N_O in amorphous In-Ga-Zn-O (In:Ga:Zn = 2:1:3), O site originally coordinated by Ga (1.78 Å) and two Zn (1.88, 1.97 Å), E_F at the CBM, referenced to ½N2 and ½O2 | r²SCAN (remark: a learned potential made the glass; not checked against measurements, and a related check on crystals missed; a single hole may be bound too weakly; one site in one model) | formation energy (charge 0) 4.29 eV
Si on C's site near the interface of SiO2 on the polar faces of 4H-SiC, 1.1 Å into the 4H-SiC from interface 1, the Si face, (0001), of 4H-SiC against SiO2, at a site bonded to 4 Si, Fermi level at the VBM of 4H-SiC, against Si and graphite | HISS (remark: one site in one model; not checked against measurements) | formation energy (charge +2) 2.76 eV | formation energy (charge +1) 2.86 eV | formation energy (charge 0) 3.17 eV